compound & case & theory & remark & result \\
\hline
InGaZnO$_{4}$ in the amorphous state & reaction Ga-O + CH3OH → Ga-OCH3 + H-O of one molecule with one Ga-O bond, at one 1.85 Å bond picked as typical, with the attacked Ga bonded to 4 O, and the leaving O to 1 Ga, 1 Zn and 1 In at angles of 112° and 119° to the bond & r²SCAN+rVV10 & a learned potential made the glass; other bonds change too; the molecule falls apart with no barrier; the attacked bond doesn't fully break & ZPE(products) − ZPE(free reactant molecule) − ZPE(empty glass) 0.15 eV \\
β-Si$_{3}$N$_{4}$(0001) slab covered with 6.0 Cl/nm² and 6.0 NH/nm² & etch step (*N)2(*NH)SiCl + HF(g) + HF(g) → (*N)2SiClF + *NH2 + HF(g) (HF breaking the Si-N back bond (to *NH), with a second HF as the proton's relay), 1.50 nm² supercell & r²SCAN+rVV10 & the path runs on past a lower adduct & ZPVE term in ΔE$_{r}$ (sep. reactants → sep. products) 0.14 eV \\
hydrogen-covered germanium (001) 2×1 surface & reaction SiCl4(g) + H* → SiCl3* + HCl(g) (exchange with a surface group; the two bonds swap partners) at a surface Sn atom next to Ge, surface cell area 2.56 nm² & r²SCAN+rVV10 & - & change in the reaction energy on including ZPE, for separated reactants going to separated products -0.02 eV \\
La$_{2}$O$_{3}$ in the amorphous state & reaction La-O + HBr → La-Br + H-O of one molecule with one La-O bond, one representative bond of length 2.46 Å between the attacked La (bound to 7 O) and the departing O (bound to 4 La, at 104°, 106° and 135° to the bond) & r²SCAN+rVV10 & a learned potential made the glass; other bonds change too; the molecule falls apart with no barrier; the attacked bond doesn't fully break; includes a lasting rearrangement of the glass & ZPE(products) − ZPE(free reactant molecule) − ZPE(empty glass) 0.15 eV \\
3C-SiC(001)-2×1 with H on all other surface sites & reaction Cl* + H* → HCl(g) (recombinative desorption) at the two atoms of one dimer (Si-Cl and Si-H), surface cell area 1.52 nm² & r²SCAN+rVV10 & - & change in the reaction energy on including ZPE, with the products fully separated -0.12 eV \\
hydroxylated rutile-SnO$_{2}$(110) carrying 4.7 terminal OH nm⁻² and 4.7 bridging OH nm⁻² & reaction O-H* + Hf(NMe2)4 → O-Hf(NMe2)3* + HNMe2 (first ligand exchange), surface cell area 1.29 nm² & r²SCAN+rVV10 & charge probably enters the slab's conduction band, so it's sensitive to the k-mesh and method; sensitive to the slab's thickness & change in the reaction energy on including ZPE, for separated reactants going to separated products 0.01 eV \\
five-coordinate site of α-AlF$_{3}$(01-12) & ligand transfer F* + BCl3 → Cl* + BFCl2, which hands Cl to a top Al atom (originally bonded to 5 F; already with 2 Cl in place of as many F), surface unit cell of 1.92 nm² & r²SCAN+rVV10 & other bonds change too; the ligand ends on another atom & zero-point correction to ΔE$_{r}$, non-interacting reactants to non-interacting products 0.01 eV \\
clean Co(0001) & reaction GeH4 → GeH3* + H* (dissociative adsorption), surface cell area 0.84 nm² & r²SCAN+rVV10 & - & ZPE correction to the reaction energy, separated reactants → product -0.05 eV \\
amorphous Ta2O5 & reaction Ta-O + H2S → Ta-SH + H-O of one molecule with one Ta-O bond, at one 2.01 Å bond picked for a low transition state, with the attacked Ta bonded to 5 O, and the leaving O to 3 Ta at angles of 100° and 141° to the bond & r²SCAN+rVV10 & a learned potential made the glass; the attacked bond doesn't fully break; the product is barely a minimum & ZPE(products) − ZPE(free reactant molecule) − ZPE(empty glass) 0.12 eV \\
ScF3(100) at its fivefold site & ligand transfer F* + Si(CH3)3(NMe2) → NMe2* + SiF(CH3)3, which hands NMe2 to a top Sc atom (originally bonded to 5 F), 1.62 nm² cell & r²SCAN+rVV10 & the product has a lower form & zero-point correction to ΔE$_{r}$, non-interacting reactants to non-interacting products 0.01 eV \\
GeSe$_{2}$ in the amorphous state & reaction Se-Se + HCl → Se-Cl + H-Se of one molecule with one Se-Se bond, at one 2.34 Å bond picked for a low transition state and for a low product, with the attacked Se bonded to 1 Se and 1 Ge, and the leaving Se to 1 Se and 1 Ge at an angle of 101° to the bond & r²SCAN+rVV10 & a learned potential made the glass; the attacked bond doesn't fully break; counted from a lower form of the glass & ZPE(products) − ZPE(free reactant molecule) − ZPE(empty glass) 0.04 eV \\
amorphous La2Si2O7 & reaction Si-O + HCl → Si-Cl + H-O of one molecule with one Si-O bond, at one 1.6 Å bond picked for a low transition state, with the attacked Si bonded to 4 O, and the leaving O to 1 Si and 2 La at angles of 95° and 116° to the bond & r²SCAN+rVV10 & a learned potential made the glass; other bonds change too; the molecule falls apart with no barrier; the attacked bond doesn't fully break & ZPE(products) − ZPE(free reactant molecule) − ZPE(empty glass) 0.18 eV \\